According to r²SCAN+rVV10, Fe_i in zincblende ZnTe (remark: the guest may have taken a host atom's site) has a Bader charge of the Fe atom in charge state 0 of 0.38 e and a Bader charge of the Fe atom in charge state -1 of 0.40 e.